When monoclinic ScTeCl (C2/m) is calculated with HSE06 hybrid DFT, the calculated band gap is 1.30 eV.

We ran linear response in PBEsol on trigonal La$_2$PI$_2$ (P$\bar{3}$m1) and found that its electron-phonon coupling λ is 0.21.